First-principles data

r2SCAN+U and HSE06 predicts that Zr15VO32 in P1 has a highest polar longitudinal frequency of 820 cm-1. r²SCAN predicts that monoclinic KH₂PO₃S in Cm has a highest polar longitudinal frequency of 2826 cm-1. r²SCAN predicts that Y2ZnS4 in Fd-3m has a highest polar longitudinal frequency of 345 cm-1. r2SCAN and r2SCAN+rVV10 gives orthorhombic Ba₂MgAs₂ in Cmc2₁ a highest polar longitudinal frequency of 277 cm-1. r2SCAN and r2SCAN+rVV10 predicts that triclinic AgTeS in P1 has a highest polar longitudinal frequency of 276 cm-1. r2SCAN and r2SCAN+rVV10 predicts that monoclinic TaIrSe₄ in Cm has a highest polar longitudinal frequency of 290 cm-1. r²SCAN predicts that trigonal Ca₃Cu₂Zn₂P₄ in P3̄m1 has a highest polar longitudinal frequency of 333 cm-1. r²SCAN predicts that Sr2ScTaO6 in C2/m has a highest polar longitudinal frequency of 749 cm-1. r2SCAN and r2SCAN+rVV10 gives orthorhombic BaY₂S₄ in Pnma a highest polar longitudinal frequency of 349 cm-1. r²SCAN predicts that monoclinic KNO₂ in Cm has a highest polar longitudinal frequency of 1361 cm-1. r2SCAN and r2SCAN+rVV10 predicts that BaCuScTeSe2 in Cmcm has a highest polar longitudinal frequency of 255 cm-1. r²SCAN predicts that rhombohedral LaAgO₂ in R3̄m has a highest polar longitudinal frequency of 614 cm-1. r²SCAN predicts that tetragonal Li₂SrGeS₄ in I4̄2m has a highest polar longitudinal frequency of 450 cm-1. r²SCAN predicts that triclinic K₂MgMo₂O₈·2H₂O in P1̄ has a highest polar longitudinal frequency of 3481 cm-1. r²SCAN gives LuBi2O4I in P4/mmm a highest polar longitudinal frequency of 529 cm-1. r2SCAN and HSE06 predicts that monoclinic LiSr₂Fe₂N₃ in C2/c has a highest polar longitudinal frequency of 691 cm-1. r²SCAN predicts that K4SnSb2F14 in P-1 has a highest polar longitudinal frequency of 582 cm-1. PBEsol+U predicts that triclinic SrCaCo(PO₄)₂ in P1̄ has a highest polar longitudinal frequency of 1126 cm-1. r2SCAN and r2SCAN+rVV10 gives triclinic Sr(HSeO₃)₂ in P1̄ a highest polar longitudinal frequency of 3318 cm-1. r2SCAN+U and HSE06 predicts that tetragonal TiNbF₆ in I4/mmm (remark: has imaginary modes) has a highest polar longitudinal frequency of 678 cm-1. r2SCAN and r2SCAN+rVV10 predicts that orthorhombic ordered Mg₀.₅Hg₀.₅Se in Pmn2₁ has a highest polar longitudinal frequency of 315 cm-1. r²SCAN gives triclinic Bi₂B₈O₁₅ in P1̄ a highest polar longitudinal frequency of 1558 cm-1. r2SCAN and r2SCAN+rVV10 predicts that trigonal Nd₂TeS₂ in P3̄m1 has a highest polar longitudinal frequency of 310 cm-1. r²SCAN gives tetragonal CuMg₂AlSe₄ in I4̄2m a highest polar longitudinal frequency of 379 cm-1. r²SCAN predicts that brannerite-type MgV₂O₆ in C2/m has a highest polar longitudinal frequency of 1014 cm-1. r²SCAN predicts that orthorhombic Ca₃VN₃ in Cmcm has a highest polar longitudinal frequency of 827 cm-1. r²SCAN predicts that rhombohedral NaTmS₂ in R3̄m has a highest polar longitudinal frequency of 314 cm-1. r2SCAN+U+rVV10 and HSE06 predicts that monoclinic CrI₂ in C2/m has a highest polar longitudinal frequency of 243 cm-1. r²SCAN gives orthorhombic SrEr₂S₄ in Pnma a highest polar longitudinal frequency of 354 cm-1. r2SCAN+U and HSE06 predicts that Mg2NbVO6 in R3 has a highest polar longitudinal frequency of 808 cm-1. r2SCAN and r2SCAN+rVV10 predicts that DySBr in Pmmn has a highest polar longitudinal frequency of 345 cm-1. r²SCAN gives orthorhombic YF₃ a highest polar longitudinal frequency of 526 cm-1.